Formula  Case  Theory  Remark  Segregation energy from a substitutional site in bulk Ru (negative if bound) (most stable site) [eV]
Cr at the hcp Ru Σ13 (31-40)[0001] symmetric tilt boundary  1 solute atom per 0.83 nm²  RPBE  the same calculation in r2SCAN missed its lab check  -0.39